Relaxed structures from a DFT study of one CH4 molecule in amorphous As2Se3

They can include metastable forms, forms that only their symmetry keeps from distorting, and reference structures, such as a clean host or a free molecule. Many lattices were held, and may come from another functional. Learned potentials proposed many of the starting structures, and made any amorphous part.

A cell of the film with one added CH4 (42 As, 1 C, 4 H and 63 Se atoms), relaxed in r2SCAN+rVV10:
110
Lattice="14.635 -0.0197 0.0833 -0.0248 14.6683 -0.4297 0.09 -0.4382 14.8518" pbc="T T T"
Se 5.614 12.08 -0.193
As 2.018 4.848 -0.1
Se 7.671 5.399 -0.107
As 10.489 9.541 0.159
Se 4.184 5.673 0.593
Se 11.912 11.406 0.556
As 3.38 11.652 0.62
Se 2.545 13.924 0.563
Se 13.676 9.847 0.864
Se 7.647 0.526 1.04
As 9.314 13.508 1.077
As 6.987 10.744 1.31
As 10.469 2.003 1.701
As 10.225 6.637 1.813
Se 12.619 6.421 1.95
Se 12.566 3.158 2.061
Se 6.074 3.22 2.175
Se 0.901 7.795 2.274
Se 0.132 1.045 2.52
Se 10.007 8.959 2.493
Se 0.59 12.116 2.648
Se 6.427 7.406 2.816
Se 8.246 12.207 2.78
As 1.832 14.185 2.844
As 13.283 8.569 2.895
Se 10.796 0.012 3.063
Se 5.277 14.41 3.158
As 7.107 1.33 3.27
Se 2.691 3.031 3.299
Se 9.677 5.409 3.818
As 2.208 9.167 3.793
As 4.742 4.147 3.96
Se 12.204 11.447 4.22
As 6.951 9.296 4.261
As 12.576 3.363 4.46
As 7.385 5.933 4.484
Se 14.404 4.927 4.576
As 13.685 1.134 4.752
As 14.442 12.002 4.978
Se 2.932 7.269 5.126
As 4.028 0.78 5.351
As 1.676 3.795 5.379
Se 0.687 9.841 5.545
Se 5.109 10.236 5.52
Se 5.511 2.681 5.748
As 9.791 1.92 5.824
Se 7.8 7.841 5.953
Se 11.419 8.221 6.038
Se 8.429 -0.073 6.193
Se 0.716 1.783 6.258
As 11.601 10.578 6.401
Se 9.284 11.171 6.368
Se 4.922 13.756 6.413
As 11.921 14.028 6.527
As 3.812 8.706 6.879
Se 8.613 3.565 7.127
As 9.613 13.359 7.426
Se 11.447 1.635 7.547
H 9.76 6.246 7.518
As 13.238 7.971 7.597
As 13.086 5.555 7.74
Se 5.433 7.209 7.908
Se 0.789 5.456 8.211
As 7.057 2.109 8.276
As 4.085 4.461 8.282
H 8.153 6.21 8.308
Se 3.536 13.612 8.307
Se 13.294 13.544 8.433
C 9.223 6.37 8.462
H 9.404 7.375 8.845
Se 5.574 10.924 8.988
H 9.587 5.636 9.182
Se 2.737 2.689 9.338
As 0.463 3.428 9.437
As 7.529 9.542 9.361
As 7.192 13.776 9.448
Se 6.091 3.96 9.514
Se 3.877 6.491 9.607
Se 12.291 6.943 9.557
As 9.208 11.289 10.045
Se 8.358 1.254 10.113
As 4.96 0.285 10.165
Se 1.822 9.717 10.212
As 11.68 13.852 10.212
As 12.532 10.413 10.721
As 0.457 7.837 11.05
Se 4.875 11.389 11.188
Se 12.505 1.314 11.434
Se 7.575 6.563 11.395
Se 6.672 8.745 11.457
Se 10.322 9.717 11.459
Se 8.053 12.859 11.498
Se 0.183 4.119 11.757
Se 12.87 12.525 11.834
As 3.458 9.53 11.932
Se 10.516 5.19 12.087
Se 3.839 -0.251 12.209
As 2.286 5.099 12.317
Se 13.501 9.076 12.457
As 3.675 2.12 12.617
As 10.622 1.792 12.887
Se 1.546 7.274 13.135
As 8.95 6.564 13.347
Se 2.272 11.079 13.383
Se 5.912 2.334 13.48
As 5.719 4.722 13.508
Se 11.511 3.863 13.745
Se 8.524 10.156 14.262
Se 2.319 2.032 14.595
Se 11.523 0.431 14.653

A cell of the film with one added CH4 (42 As, 1 C, 4 H and 63 Se atoms), relaxed in r2SCAN+rVV10:
110
Lattice="14.635 -0.0197 0.0833 -0.0248 14.6683 -0.4297 0.09 -0.4382 14.8518" pbc="T T T"
As 2.071 4.898 -0.057
Se 5.582 12.208 0.012
As 10.464 9.677 0.18
Se 4.158 5.973 0.53
As 3.406 11.481 0.743
Se 11.987 11.418 0.808
Se 2.383 13.658 0.792
Se 13.629 9.736 0.927
Se 7.69 0.562 1.11
As 9.337 13.57 1.308
As 7.018 10.803 1.377
As 10.319 6.72 1.492
As 10.671 1.962 1.718
Se 12.831 3.024 2.062
Se 5.721 3.105 2.071
Se 12.594 6.361 2.244
Se 9.886 8.906 2.428
Se 0.876 7.673 2.619
Se 0.175 0.738 2.724
Se 9.143 5.13 2.888
Se 6.131 7.593 2.884
Se 8.209 12.229 2.946
As 13.286 8.552 3.025
Se 0.519 11.806 3.125
As 1.807 13.855 3.102
Se 10.723 0.136 3.336
As 6.962 1.42 3.266
Se 5.281 14.349 3.308
Se 2.443 3.17 3.409
As 4.593 4.172 3.928
As 7.181 5.829 4.137
As 2.143 9.059 4.168
As 12.564 3.141 4.451
As 7.038 9.187 4.475
Se 12.307 11.595 4.938
As 13.799 1.004 4.972
Se 14.142 4.858 5.001
As 3.884 0.821 5.32
Se 3.015 7.151 5.392
H 9.735 5.298 5.524
H 11.264 6.171 5.524
As 14.627 11.831 5.543
As 1.575 3.877 5.561
Se 5.312 2.769 5.786
Se 5.277 10.158 5.799
Se 7.788 7.408 5.898
Se 0.623 9.542 5.974
As 9.41 2.386 6.059
C 10.62 5.515 6.116
Se 8.18 0.291 6.326
H 11.15 4.588 6.335
Se 9.183 11.571 6.395
Se 0.768 1.807 6.47
Se 4.665 13.77 6.465
As 11.668 -0.2 6.845
Se 11.013 8.639 6.878
H 10.327 5.992 7.055
As 3.898 8.624 7.098
As 11.393 10.978 7.098
As 9.449 13.739 7.502
Se 11.194 2.047 7.628
Se 8.214 3.899 7.552
As 12.942 5.675 8.132
Se 5.426 7.053 8.133
Se 13.2 13.971 8.195
As 12.908 8.118 8.283
Se 3.335 13.543 8.405
As 6.748 2.24 8.468
As 3.792 4.451 8.558
Se 0.64 5.543 8.621
Se 5.559 10.962 9.072
As 7.563 9.599 9.24
As 7.096 13.805 9.364
Se 2.461 2.697 9.648
As 0.185 3.454 9.697
Se 3.767 6.575 9.79
Se 5.715 3.91 9.871
Se 11.929 6.791 10.024
As 9.223 11.358 9.964
As 11.627 13.959 10.05
As 4.87 0.254 10.133
Se 8.108 1.321 10.224
Se 1.912 9.836 10.318
As 12.53 10.568 10.726
Se 7.751 6.504 10.911
As 0.394 8.063 11.112
Se 6.874 8.667 11.327
Se 12.224 1.423 11.414
Se 5.066 11.319 11.354
Se 8.036 12.906 11.394
Se 10.33 9.927 11.519
Se 12.954 12.752 11.645
Se 10.194 4.568 11.932
As 3.55 9.51 12.017
Se 14.59 4.056 12.127
Se 4.293 -0.102 12.42
As 2.076 5.112 12.352
Se 13.522 9.373 12.54
As 4.056 2.283 12.683
As 9.155 6.57 12.831
As 10.461 1.46 13.072
Se 1.437 7.324 13.151
As 5.671 5.142 13.403
Se 2.326 10.985 13.491
Se 6.255 2.817 13.557
Se 11.181 3.625 13.86
Se 8.542 10.394 14.319
Se 2.658 2.131 14.639
Se 7.6 5.942 14.579
Se 11.624 0.178 14.754

A cell of the film (42 As and 63 Se atoms), relaxed in r2SCAN+rVV10:
105
Lattice="14.635 -0.0197 0.0833 -0.0248 14.6683 -0.4297 0.09 -0.4382 14.8518" pbc="T T T"
Se 5.588 11.795 -0.24
As 1.965 4.808 -0.121
As 10.567 9.529 0.07
Se 4.024 5.926 0.521
Se 2.533 13.696 0.485
As 3.345 11.424 0.563
Se 11.921 11.438 0.568
Se 13.742 9.957 0.821
Se 7.501 0.447 1.073
As 6.987 10.483 1.266
As 9.14 13.424 1.259
As 10.359 1.859 1.757
Se 12.708 6.481 1.76
As 10.314 6.587 1.974
Se 12.443 3.052 2.094
Se 6.087 3.423 2.251
Se 0.984 7.868 2.26
Se 0.402 1.108 2.422
Se 10.142 8.979 2.392
As 13.339 8.595 2.79
As 1.998 14.161 2.78
Se 7.989 12.027 2.85
Se 0.603 12.175 2.901
Se 10.492 -0.012 3.314
As 7.11 1.457 3.256
Se 6.882 7.203 3.261
Se 2.845 3.178 3.503
Se 5.278 -0.076 3.583
As 2.182 9.257 3.864
As 4.897 4.241 4.198
Se 10.246 5.75 4.231
Se 14.349 4.775 4.392
As 12.604 3.116 4.484
As 13.858 0.957 4.597
As 7.837 5.541 4.718
Se 12.426 11.987 4.78
Se 3.095 7.299 4.948
As 7.622 8.84 4.91
As 0.143 12.087 5.25
As 4.125 0.872 5.47
As 1.573 3.835 5.492
Se 0.614 9.713 5.633
Se 5.68 10.016 5.649
Se 5.711 2.692 5.892
Se 11.075 8.758 6.065
Se 9.325 11.881 6.227
Se 0.689 1.726 6.252
Se 4.927 13.695 6.416
Se 8.391 0.605 6.548
As 9.654 2.708 6.549
Se 7.809 7.096 6.595
As 3.983 8.644 6.748
As 11.493 11.014 6.781
As 11.941 0.092 7.027
As 12.426 5.555 7.471
As 9.725 13.901 7.541
As 12.667 7.981 7.703
Se 5.182 6.913 7.949
Se 8.395 4.116 8.081
Se 0.093 5.33 8.149
Se 11.324 2.16 8.172
Se 3.461 13.528 8.249
Se 13.397 13.928 8.302
As 3.606 4.247 8.391
As 6.786 2.422 8.758
Se 5.598 10.909 8.873
As 7.576 9.54 9.141
Se 3.14 6.461 9.236
Se 11.395 6.726 9.3
As 7.221 13.871 9.372
Se 2.134 2.663 9.557
As 14.501 3.412 9.692
As 9.239 11.294 9.849
Se 5.45 4.07 9.945
As 4.936 0.216 10.066
Se 1.855 9.636 10.132
As 11.822 13.836 10.156
Se 8.008 1.382 10.553
As 12.558 10.339 10.568
Se 7.689 6.469 11.003
As 0.428 7.807 10.967
Se 4.949 11.295 11.107
Se 6.802 8.653 11.221
Se 8.058 12.776 11.349
Se 10.331 9.795 11.351
Se 13.094 12.438 11.623
Se 12.54 1.197 11.664
As 3.526 9.423 11.827
Se 10.156 4.572 11.948
Se 14.404 4.312 11.972
Se 4.246 -0.175 12.316
As 2.038 4.997 12.272
Se 13.465 9.037 12.354
As 3.958 2.205 12.603
As 9.075 6.505 12.941
As 10.542 1.385 13.018
Se 1.553 7.257 13.021
Se 2.288 10.907 13.293
As 5.588 5.089 13.449
Se 6.101 2.751 13.582
Se 11.11 3.57 13.866
Se 8.566 10.112 14.238
Se 2.558 2.041 14.557
Se 7.539 5.759 14.676
Se 11.474 0.137 14.841
